Calculated properties

PBEsol run on P substituting for Ir at the coincidence interface of IrAl(110) with Ta-terminated WC-type TaN(0001), one solute atom per 1.14 nm², matched at 9:16 surface cells, rotated by 5.9°, TaN strained by -0.4% and -4.2% (remark: not checked against measurements; an idealized interface, with no sites tried inside the TaN) finished: minimum segregation energy over all sites, relative to a substitutional site in bulk IrAl (negative if bound) = -1.94 eV
RPBE run on Cl→Ir substitution (Cl in place of Ir) at the Σ3 (112)[1-10] symmetric tilt GB in CsCl-structure IrAl, one solute atom per 0.88 nm² (remark: not checked against measurements) finished: minimum segregation energy over all sites, relative to a substitutional site in bulk IrAl (negative if bound) = -1.09 eV